Simulation summary

Formula, Case, Functional, Remark, Net s spin on the atom (in its PAW sphere) [electrons], Net p spin on the atom (in its PAW sphere) [electrons], Net d spin on the atom (in its PAW sphere) [electrons]
amorphous InGaZnO4, "In atom (neighbours O at 2.11, 2.14, 2.17, 2.20 and 2.26 Å; nearest metal In at 3.22 Å; 4.85 Å from the defect) at an O vacancy (charge +1; the missing O was bonded to 2 In, 1 Ga and 1 Zn; nearest metals Ga at 1.7 Å, In at 2.4 Å, Zn at 2.6 Å, In at 2.8 Å and Zn at 3.2 Å)", LAK on r2SCAN geometries, a learned potential made the glass; this form is never the stable one in HSE06, 0.003, 0.001, 0.000